DFT results

* Ba4CuNiTi2O12 (Cm, no. 8), compare: mixture: RPBE V_RPBE 14.19 Å³/atom, RPBE formation energy -2.117 eV/atom, largest magnetic moment on any atom in GGA-RPBE 0.41 Bohr magnetons
* Ta6W5Sn2 (P4/mmm, no. 123), compare: mixture: RPBE V_RPBE 18.87 Å³/atom, RPBE formation energy -0.040 eV/atom